{"compound": "FrRbO4", "space_group": "No. 12", "method": "SCAN", "density of states within about 0.4 eV of the Fermi level [states/eV per atom]": 1.387}